Computed values

At the r²SCAN+SOC level, the BaCu2P4 (010) surface in Fddd, orthorhombic (12.6 Å film) shows a density of states within about 0.2 eV of the Fermi energy of 0.108 states/eV per atom. At the r2SCAN meta-GGA level, CoSn4 in P4/nbm shows a density of states within about 0.2 eV of the Fermi energy of 0.396 states/eV per atom. At the r²SCAN+rVV10 level, CoPdSi in P4/nmm shows a density of states within about 0.2 eV of the Fermi energy of 0.682 states/eV per atom. According to r²SCAN+SOC, the (10-10) surface of Au2Ag7 in P-62m (6.9 Å film) (remark: doubtful) has a density of states within about 0.2 eV of the Fermi energy of 0.247 states/eV per atom. At the SCAN+rVV10 level, a two-dimensional (2D) nanosheet of NbSnS2Se2 in C2/m, monoclinic (1 layer) shows a density of states within about 0.2 eV of the Fermi energy of 0.419 states/eV per atom. According to HSE06 hybrid DFT, the Ta3Mo (100) surface in I4/mmm, tetragonal (4.6 Å film) has a density of states within about 0.2 eV of the Fermi energy of 1.031 states/eV per atom. At the optB86b-vdW level, CrMnAl2 in P4mm, tetragonal shows a density of states within about 0.2 eV of the Fermi energy of 0.378 states/eV per atom and a mean Fermi speed of 2.852 10⁵ m/s. At the HSE06 hybrid DFT level, a (110)-cut slab of Rh8Pt (about 11 Å thick ({100} on the underlying cubic axes), with Co for the outermost Rh) shows a density of states within about 0.2 eV of the Fermi energy of 0.513 states/eV per atom, a spin polarisation near the Fermi level of -2.56 % and a maximum spin magnetic moment on a single atom of 2.483 μ_B. At the BEEF-vdW level, Ti3PN in Cmcm shows a density of states within about 0.2 eV of the Fermi energy of 0.451 states/eV per atom. According to DFT (PBEsol), the V5Cr4Ni (110) surface in P4/mmm, tetragonal (8.2 Å film) has a density of states within about 0.2 eV of the Fermi energy of 1.109 states/eV per atom. According to DFT (PBEsol), the CeAgPb (10-10) surface in P63mc, hexagonal (4.2 Å film) has a density of states within about 0.2 eV of the Fermi energy of 3.811 states/eV per atom, a spin polarisation near the Fermi level of 70.29 % and a maximum spin magnetic moment on a single atom of 1.016 μ_B. At the DFT (PBEsol) level, the Mg4In2N (110) surface in I41/amd, tetragonal (4.6 Å film) shows a density of states within about 0.2 eV of the Fermi energy of 0.347 states/eV per atom.